Computed values

Calculations on Cd₂Si₂P₃Bi (#5) with r2SCAN yield a mean distance from the Bi site to its 4 nearest neighbours of 2.732 Å.